Computed values

| Formula | Theory | Energy difference for the hop (final minus initial) [eV] | Migration barrier Em [eV] |
|---|---|---|---|
| B migration along the Si⁰-Si³⁺-O path at the Si(110)/SiO2 interface (model E, entry 1, Si-Si bond length 2.34 Å, Si-O-Si angle 115°) in the +1 charge state under -2.0% strain | PET-MAD (a learned potential) | -0.250 | 1.02 |
| Pt hopping along Si⁴⁺-O-Si⁴⁺ in amorphous SiO2, model A (across 18: Si-O-Si 132°) with charge +1 | PET-MAD (a learned potential) | 0.421 | 0.897 |
| O hopping along Si⁴⁺-O-Si⁴⁺ in amorphous SiO2, model D (across 40: Si-O-Si 142°) | PET-MAD (a learned potential) | 0.000 | 1.60 |